Crystal; Symmetry; Theory; Result
BiGaS3; Ama2; r²SCAN+rVV10; "hole effective mass along the a axis 0.69 m₀; hole effective mass along b 2.1 m₀; hole eff. mass (c direction) 3.0 m₀"
Cs3Sb2; C2/c; r²SCAN+rVV10; "n(Cs 5p) per atom summed over filled states 6.0; centre of gravity of the occupied Cs 5p states with respect to the Fermi energy -9.85 eV; n(Sb 5s) per atom summed over filled states 1.8; centre of gravity of the occupied Sb 5s states with respect to the Fermi energy -8.38 eV; n(Sb 5p) per atom summed over filled states 4.1; centre of gravity of the occupied Sb 5p states with respect to the Fermi energy -1.47 eV"